Simulation summary

According to OFR2, monoclinic Ba<sub>3</sub>In<sub>2</sub>Ge<sub>4</sub> (C2/m) has an electronic density of states near the Fermi level (within about 0.2 eV) of 0.116 states/eV per atom.

At the r²SCAN level, the (110) face of cubic YAgCuIn (F-43m) (4.8 Å film) shows an electronic density of states near the Fermi level (within about 0.2 eV) of 0.493 states/eV per atom.

At the r²SCAN level, a neutral Si vacancy (site 3 of 4) in Ge7Si4C (Cm) (36-atom cell, from the pure elements) shows an E<sub>f</sub> of 2.16 eV.

At the PBEsol level, K2PbSn2Se4 (C2/m) (remark: without LO-TO splitting) shows a maximum zone-center phonon frequency (no LO-TO splitting) of 200 cm^-1.

At the PBEsol level, N substituting for C in Ti3PtC2 (P63/mmc) (1 in 16) shows an electronic density of states near the Fermi level (within about 0.4 eV) of 0.544 states/eV per atom.

According to PBEsol, a H<sub>i</sub>[0] center in rhombohedral KTlCl<sub>2</sub> (R-3m) (28-atom cell) has a total magnetic moment per cell of 1 μB and a maximum atom-resolved spin moment of 0.527 μB.

According to HSE06, a Cd<sub>V</sub> center in tetragonal spinel ZnV<sub>2</sub>O<sub>4</sub> (1 in 8) (remark: not the ground state) has a substitution energy E<sub>sub</sub> of 4.59 eV.

At the HSE06 level, the (101) face of tetragonal SrNi<sub>2</sub>Si<sub>2</sub> (I4/mmm) (11.2 Å film) shows a calculated band gap of 0.00 eV.

According to SevenNet-0 (machine-learned potential), the (11-20) face of trigonal HfZrO (P3m1) (8.1 Å film) has a γ<sub>surf</sub> of 1.53 J/m².

According to MS0, Rh substituting for W in 2H-WS2 (P63/mmc) (1 in 8) (remark: doubtful: the moment doesn't fit the electron count, so bands are partly filled on this k-mesh) has a total magnetic moment per cell of 2.236 μB and a maximum atom-resolved spin moment of 0.765 μB.

According to HSE06, the (110) face of tetragonal Nb<sub>5</sub>Pd<sub>4</sub>Au (P4/mmm) (7.9 Å film) has an electronic density of states near the Fermi level (within about 0.2 eV) of 0.680 states/eV per atom.

At the PBEsol level, monoclinic PtPd<sub>8</sub>As<sub>2</sub> (C2/m) shows a lowest Γ-point phonon frequency excluding acoustic modes (imaginary reported as negative) of 67.37 cm^-1.

According to LDA, Cd substituting for Ta in MgTa2O6 (P42/mnm) (1 in 8) (remark: doubtful: the moment doesn't fit the electron count, so bands are partly filled on this k-mesh) has a total magnetic moment per cell of 1.857 μB and a maximum atom-resolved spin moment of 0.226 μB.

At the r²SCAN level, the (110) face of monoclinic TlInF<sub>3</sub> (C2/m) (12.5 Å film) shows an ionization potential (IP) of 6.03 eV.

At the HSE06 level, orthorhombic Mo<sub>5</sub>WGe<sub>6</sub>Si<sub>6</sub> (Amm2) shows an electronic density of states near the Fermi level (within about 0.4 eV) of 0.079 states/eV per atom.

At the PBEsol level, the (110) face of orthorhombic BaPtPdAl<sub>2</sub> (Cmme) (6.7 Å film) shows a WF of 3.43 eV.

According to r²SCAN+D3(BJ), a neutral Se vacancy (site 4 of 7) in Hf2Ta2SSe7 (P3m1) (36-atom cell) (remark: doubtful: the cell's symmetry or starting geometry may have kept it from a lower structure) has an electronic density of states near the Fermi level (within about 0.4 eV) of 0.484 states/eV per atom.

According to HSE12, Ca2SnGeTe4 (P2/m) has a calculated largest E<sub>g</sub> near the Fermi energy of 1.798 eV and a calculated energy of the lowest unoccupied state relative to the highest occupied state of 1.798 eV.

According to LDA, a neutral Ga vacancy (site 3 of 3) in Ga3Al2As4Sb (Cm) (30-atom cell, from the pure elements) (remark: doubtful: it includes the strain energy of another functional's geometry) has an E<sub>f</sub> of 2.82 eV.

At the MACE-MPA-0 (machine-learned potential) level, the (001) face of tetragonal SnS (P4/nmm) (11.8 Å film) shows a γ<sub>surf</sub> of 0.05 J/m².

At the OFR2 level, a neutral Bi-on-As antisite in Y3As2Bi (P-3m1) (24-atom cell, from the pure elements) (remark: doubtful: it includes the strain energy of another functional's geometry) shows an E<sub>f</sub> of 1.46 eV.

According to r²SCAN, monoclinic KCaBrI<sub>2</sub> (P2<sub>1</sub>/m) has a mean atomic volume of 41.9 Å^3/atom.

At the r²SCAN level, an Ag<sub>Pd</sub> center in trigonal Rh<sub>2</sub>Pd (P-3m1) (1 in 9) shows an a of 2.714 Å, a lattice parameter c of 6.671 Å, a doped-site bond distance d<sub>avg</sub>, averaged over the 12 nearest neighbours of 2.745 Å and a change in cell volume per atom of 0.527 %.

At the MACE-MPA-0 (machine-learned potential) level, the (100) face of tetragonal La<sub>4</sub>Sn<sub>2</sub>O (I4/mmm) (9.6 Å film) shows a γ<sub>surf</sub> of 0.68 J/m².

According to r²SCAN+D3(BJ), the (010) face of orthorhombic Sc<sub>3</sub>Ga<sub>2</sub>N<sub>5</sub> (Immm) (4.4 Å film) has an ionization potential (IP) of 4.16 eV.

At the HSE06 level, the (110) surface of Sc3TiIr4 (P4/mmm) (4.4 Å film) (remark: doubtful: it includes the strain energy of another functional's geometry) shows a γ<sub>surf</sub> of 1.96 J/m².

According to HSE06, the (110) face of tetragonal MgLa<sub>3</sub>Al<sub>2</sub> (P4/mmm) (10.6 Å film) (remark: doubtful: it includes the strain energy of another functional's geometry) has a γ<sub>surf</sub> of 0.88 J/m².

According to EAM (force field), the (001) surface of TiAl8 (I4/mmm) (3.9 Å film) has a γ<sub>surf</sub> of 0.96 J/m².

At the LAK level, a Fr<sub>i</sub>[0] center in cubic FrSnBr<sub>3</sub> (Pm-3m) (35-atom cell, from the pure elements) (remark: doubtful: it includes the strain energy of another functional's geometry) shows an E<sub>f</sub> of 0.13 eV.

According to PBEsol, the (010) surface of Ti2WCu4Al (P21/m) (8.3 Å film) has an electronic density of states near the Fermi level (within about 0.2 eV) of 0.713 states/eV per atom.

At the HSE06 level, a Cu<sub>i</sub>[0] center in melilite-type K<sub>2</sub>CoV<sub>2</sub>O<sub>7</sub> (24-atom cell) (remark: doubtful) shows a calculated largest E<sub>g</sub> near the Fermi energy of 1.949 eV.

At the r²SCAN+SOC level, the (11-20) surface of HfZrB4 (P6/mmm) (9.4 Å film) shows a calculated band gap of 0.00 eV.